According to transition-state theory on rev-vdW-DF2//r2SCAN+rVV10, the reaction [C8H17O3P]H* + RuO4 → [C8H17O3P]ORuO2(OH)* at a full inhibitor layer of octylphosphonic acid (bound by OctPO3H2 + NH2* → PC8H18O3* + NH3; 4.3 per nm²) on a-Si₃N₄ slab terminated by NH₂ (4.3 nm⁻²) and NH (4.3 nm⁻²) (1.16 nm² slab cell, gas phase at 10 Pa) (remark: not checked against measurements; its edge-sharing tetrahedra may be unusually reactive; one patch of a glass that a learned potential made; the slab has a lower form; with estimated vibrations) has an Arrhenius activation energy of the surface reaction starting from the adsorbed state at 250 °C of 0.84 eV, a log10[k(250 °C)/s⁻¹] for the adsorbed precursor state reacting of 4.2, a log10 of the backward rate constant (s⁻¹) at 250 °C of -4.8 and a log10 of the reactive uptake coefficient at 250 °C of -9.5.

According to transition-state theory on rev-vdW-DF2//r2SCAN+rVV10, the reaction SiHCl3 → SiHCl2* + Cl* (opening one of the surface's Si-O bonds) on dehydrated surface of amorphous SiO₂ bearing strained, exposed Si centers and 1.4 free OH groups per square nanometer (1.45 nm² slab cell, gas phase at 10 Pa) (remark: this method missed its lab check on sticking probabilities; one patch of a glass that a learned potential made; the slab has a lower form) has an Arrhenius activation energy of the surface reaction starting from the adsorbed state at 250 °C of 0.32 eV, a log10[k(250 °C)/s⁻¹] for the adsorbed precursor state reacting of 8.4, a log10 of the backward rate constant (s⁻¹) at 250 °C of 2.2 and a base-10 logarithm of the per-site forward rate in s⁻¹ at 250 °C, assuming no reverse reaction of 0.5.

At the transition-state theory on optB88-vdW//r2SCAN+rVV10 level, the reaction RuO4 → RuO3* + O* on Ru(0001), with a quarter layer of O in hcp hollows (2×2) (1.01 nm² cell, gas at 10 Pa) (remark: r2SCAN+rVV10 missed its lab check on sticking probabilities; a lower, reacted state exists; its electronic state is in doubt) shows an Arrhenius activation energy of the surface reaction starting from the adsorbed state at 250 °C of 0.31 eV, a log10[k(250 °C)/s⁻¹] for the adsorbed precursor state reacting of 10.0, a log10 of the backward rate constant (s⁻¹) at 250 °C of 11.7 and a base-10 logarithm of the per-site forward rate in s⁻¹ at 250 °C, assuming no reverse reaction of 4.3.

At the transition-state theory on optB88-vdW//r2SCAN+rVV10 level, the reaction Mo(PhEt)2 → C16H19Mo* + H* (by C-H scission; Mo(PhEt)2 = bis(ethylbenzene)molybdenum) at a full inhibitor layer of pyridine (bound by pyridine → C5H4N* + ½ H2; 4.7 per nm²) on clean (110) facet of W (1.48 nm² slab cell, gas phase at 10 Pa) (remark: not checked against measurements; the inhibitors move aside, over an unknown barrier; with estimated vibrations) shows an Arrhenius activation energy of the surface reaction starting from the adsorbed state at 250 °C of 1.80 eV, a log10[k(250 °C)/s⁻¹] for the adsorbed precursor state reacting of -5.7 and a log10 of the backward rate constant (s⁻¹) at 250 °C of 9.2.